DFT results

crystal  symmetry  case  theory  remark  result  observed
(100) orthorhombic Al2In3PAs4 surface  Imm2  6.2 Å film  LDA  -  electron affinity 4.8 eV  -
(101) tetragonal Ru4MoHf5 surface  P4/mmm  6.3 Å film  PET-OMAD-S (machine-learned potential)  -  surface energy 2.8 J m⁻²  -
tetragonal InIr4Sr2Ge3  P-4m2  neutral vacancy on the Ir sublattice (site 1 of 3), 30-atom cell  r2SCAN  -  mean outward relaxation of the nearest neighbours around the defect -0.084 Å; maximum atomic displacement in the host lattice 0.115 Å  -
trigonal Zr2O  P312  neutral vacancy on the Zr sublattice (site 1 of 2), 36-atom cell, Zr-rich  r²SCAN+D3(BJ)  -  E_f 2.7 eV  -
(10-11) rhombohedral Sn4Ti6Y surface  R-3m  4.8 Å film  PBEsol  -  surface energy 1.6 J m⁻²  -
trigonal TaHf4Se10  P-3m1  neutral antisite Hf on the Se sublattice (site 3 of 5), 45-atom cell, from the pure elements  r²SCAN+D3(BJ)-ATM  doubtful: it includes the strain energy of another functional's geometry  E_f 4.4 eV  -
tetragonal Zn3Mg2S4Se  I-4m2  -  PET-MAD-S 1.6 (machine-learned potential)  -  E_f -1.2 eV atom⁻¹  -
orthorhombic HfCa2O4  Pbam  Bi substituting for Hf, 1 in 4  OFR2  -  calculated largest eigenvalue gap in the neighborhood of the Fermi level 2.086 eV; calculated gap between the highest occupied and lowest unoccupied levels 0.000 eV  -
cinnabar-type mercury selenide  P3_221  Ni substituting for Hg, 1 in 12  r²SCAN+rVV10  -  substitution energy 1.0 eV  -
orthorhombic Cu2AgAu4  Pbam  -  PBEsol  -  density of states within about 0.4 eV of the Fermi energy 0.317 states/eV per atom  -
Zr2Pt2AlBi  I-42d  (110) surface, 6.7 Å film  r2SCAN  -  WF 4.0 eV  -
rhombohedral Bi10Se3  R-3m  Cl substituting for Se (3-fold site), 1 in 12  HSE06+D3(BJ)  -  calculated gap between the highest occupied and lowest unoccupied levels 0.000 eV  -
hexagonal MoZrHfN3  P-6m2  Ta substituting for Zr (site 1 of 2), 1 in 8  PET-MAD-S 1.6 (machine-learned potential)  -  substitution energy 1.2 eV  -
cubic MgLi2Si  F-43m  Pb substituting for Li (next to 4 Li and 4 Si), 1 in 32  vdW-DF-cx  doubtful  net spin magnetisation per cell 0.000 Bohr magnetons; largest local spin magnetic moment μ_spin 0.000 Bohr magnetons  -
monoclinic RhNb5  P2/m  -  r2SCAN  -  V/N 17 Å³/atom  -
(110) tetragonal AgAuScY surface  P4mm  7.3 Å film  r2SCAN  -  nearest-neighbor distance averaged over all atoms 2.874 Å; film thickness (nucleus to nucleus) 5.131 Å; closest atom–atom distance 2.792 Å  -
(100) orthorhombic cobalt phosphosulfide surface  Pca2_1  8.0 Å film  r2SCAN  -  calculated energy band gap 0.3 eV  bulk CoPS (pyrite-type derivative, tetragonal): band gap = 0.4 eV (298 K)
hexagonal Ir3ScB2  P6/mmm  Mg substituting for Sc, 16.7% Mg  r²SCAN+SOC  doubtful: the cell's symmetry or starting geometry may have kept it from a lower structure  density of states within about 0.4 eV of the Fermi energy 0.266 states/eV per atom  -
orthorhombic AgCa2  Pnma  neutral antisite Ca on the Ag sublattice, 24-atom cell  PBEsol  -  density of states within about 0.4 eV of the Fermi energy 0.892 states/eV per atom  -
Sc2RuZn2  I4/mmm  (110) surface, 9.1 Å film  BEEF-vdW  -  WF 4.2 eV  -
Y2CI2  R-3m  Ge substituting for C, 1 in 7  HSE06+D3(BJ)  -  calculated largest eigenvalue gap in the neighborhood of the Fermi level 0.938 eV; calculated gap between the highest occupied and lowest unoccupied levels 0.938 eV  -
Ni2AgCu5  Pmm2  (110) surface, 10.4 Å film  GAM  doubtful: it includes the strain energy of another functional's geometry  surface energy 1.2 J m⁻²  -
tetragonal TlLi2Cl3  P-4m2  -  PBEsol  -  V/N 22 Å³/atom  -
Mn5Si3-type Zr5Si3  -  As substituting for Si, 1 in 12  LDA  doubtful: it includes the strain energy of another functional's geometry  substitution energy -0.7 eV  -